## hexagonal La2O3 (P-3m1), Hf on La's site next to interstitial O, charge +2, spin 1/2, about C1 symmetry, nucleus: La with 7 O at 2.32 to 2.73 Å, 2.65 Å from the atom with the most spin
HSE06 hybrid DFT results
remark: the isotropic part lacks core polarization
principal ¹³⁹La hyperfine value (smallest in size): -7.44 MHz
principal ¹³⁹La hyperfine value (middle in size): -7.59 MHz
principal ¹³⁹La hyperfine value (largest in size): 48.9 MHz